Computed values

According to RPBE, H diffusion along the (21-31) twin boundary in hcp Ru (remark: the same calculation in r2SCAN missed its lab check) has an energy of substitutional H above the most favourable H configuration there of 1.23 eV and an E(H_i) − E(most stable H state there) of 0.00 eV. According to DFT (r2SCAN), an O atom (bonded to 1 In and 3 Zn; 2.98 Å from the defect) at interstitial H (charge -1; as H on metal; nearest metals Zn at 1.7 Å, In at 2.1 Å, In at 2.2 Å, In at 3.0 Å and In at 3.0 Å) in amorphous In-Zn-O with In:Zn = 2:1 (remark: such values missed their lab check; a learned potential made the glass; usually not the lowest form at this charge) has a ¹⁷O C_Q of 2.69 MHz and a η (EFG) of 0.66. At the hybrid DFT (HSE06) level, an O vacancy holding one H (charge 0; as H on metal; the missing O was bonded to 4 Zn; nearest metals Zn at 1.5 Å, Zn at 1.6 Å, Zn at 1.8 Å, Zn at 2.4 Å and Zn at 3.5 Å) in amorphous Ga-Zn-O with Ga:Zn = 1:2 (remark: not checked against measurements; a learned potential made the glass) shows an energy relative to the average of the two neighboring charge states (positive if this form is never stable) of 0.89 eV. At the rev-vdW-DF2 level, the reaction CCCC(C)O* → CCCCC* + O* on Al/Cu-terminated θ-CuAl2(101) (remark: not checked against measurements; the surface itself rearranges) shows a reaction energy for separately adsorbed reactants and products of -0.94 eV.